DFT results

| crystal | system | theory | remark | result |
|---|---|---|---|---|
| Si(100)-2×1 slab with the dangling bond of every dimer atom saturated by one H | reaction Si-H* + SiH3(NSi2H6) → Si-NSi2H6* + SiH4 (ligand's swap with surface hydrogen), 1.18 nm² cell | HSE06-D3(BJ)//r2SCAN+rVV10 with a CCSD(T) cluster correction | not checked against measurements | adsorption energy before reaction (negative if bound) -0.58 eV; reaction energy (from the separated reactants to the separated products) -0.31 eV; reaction energy (from the separated reactants to the adsorbed products, before desorption) -0.49 eV; desorption energy of the gaseous product 0.18 eV |
| clean silicon (001) surface with a 2×1 reconstruction | reaction SiH3Cl(g) → SiH2Cl* + H* (dissociative adsorption; SiH2Cl goes to the Ge atom and H to the Si atom) at neighbouring atoms of two dimers in one row (bare Si and bare Ge), 2.36 nm² cell | HSE06-D3(BJ)//r2SCAN+rVV10 | not checked against measurements | adsorption energy before reaction (negative if bound) -0.61 eV |
| (0001)-oriented α-quartz (SiO2) with 9.7 × 10¹⁴ geminal surface hydroxyls per cm² | etch step (*O)SiF3 + NH3(g) → *OH + SiF3(NH2)(g) (NH3 breaking the last Si-O back bond; once the site has reacted with 1 HF), 1.44 nm² cell | rev-vdW-DF2//r2SCAN+rVV10 | not checked against measurements | adsorption energy before reaction (negative if bound) -0.77 eV; reaction energy (from the separated reactants to the separated products) 0.73 eV; reaction energy (from the separated reactants to the separated products, at the best site found) 0.36 eV; reaction energy (from the separated reactants to the adsorbed products, before desorption) -0.07 eV |
| β-Si3N4(0001) with a NH2 coverage of 6.0 nm⁻² and a NH coverage of 6.0 nm⁻² | etch step (*N)Si(OH)3 + HCOOH(g) → *NH + Si(OCHO)(OH)3(g) (HCOOH breaking the last Si-N back bond; once the site has reacted with 2 H2O), 1.50 nm² cell | ωB97M-V//r2SCAN+rVV10 | not checked against measurements | adsorption energy before reaction (negative if bound) -0.82 eV; reaction energy (from the separated reactants to the separated products) 0.04 eV; reaction energy (from the separated reactants to the adsorbed products, before desorption) -1.15 eV; desorption energy of the gaseous product 1.19 eV |
| H-passivated Ge(001)-(2×1) | reaction Ge2H6(g) + H* → GeH3* + GeH4(g) (exchange with a surface group; the molecule's Ge atom gives one of its own H atoms to the leaving group, and takes the surface's) at a surface Ge atom, 2.56 nm² cell | r2SCAN+rVV10 | not checked against measurements | adsorption energy before reaction (negative if bound) -0.38 eV; reaction energy (from the separated reactants to the separated products) -0.28 eV; reaction energy (from the separated reactants to the adsorbed products, before desorption) -0.50 eV; desorption energy of the gaseous product 0.22 eV |